First-principles data

We ran PBE on rhombohedral GaLaO3 [#167] (+2.4% biaxial strain in the (0001) plane) and found that its energy relative to the unstrained cell is 14.50 meV/atom and its mean in-plane stress, positive in tension is 7.734 GPa.

When TiNiGe2 [Pmn21] (-2.25% uniaxial strain along [100]) is calculated with SevenNet-0 (machine-learned potential) (remark: doubtful: it relaxed to a cell whose proportions differ from the given one's by over 8%), the energy relative to the unstrained cell is 2.007 meV/atom and the uniaxial stress, positive in tension is -1.902 GPa.

We ran LDA on GaAl4As5 [Imm2] (+1% uniaxial strain along [001], other dimensions held) and found that its energy relative to the unstrained cell is 0.740 meV/atom and its uniaxial stress, positive in tension is 1.116 GPa.

When CuAlC2O6 [#148] (-1.5% biaxial strain in the (0001) plane) is calculated with WC, the energy relative to the unstrained cell is 3.799 meV/atom and the mean in-plane stress, positive in tension is -4.542 GPa.